amorphous InGaZnO4 (cooled at 270 K/ps), O atom (bonded to 2 Ga and 1 Zn; 3.63 Å from the defect) at an O vacancy holding one H (charge -1; as H on metal; the missing O was bonded to 2 In, 1 Ga and 1 Zn; nearest metals In at 1.9 Å, Ga at 1.9 Å, Zn at 2.0 Å, In at 2.7 Å and Ga at 3.6 Å) | r²SCAN (remark: such values missed their lab check; a learned potential made the glass; it may ionize in a larger cell; metals trap two of the electrons, and in HSE06 such forms are almost never as stable as charge +1) | C_Q (e²qQ/h) of ¹⁷O: 4.71 MHz | quadrupolar asymmetry parameter η$_{Q}$: 0.45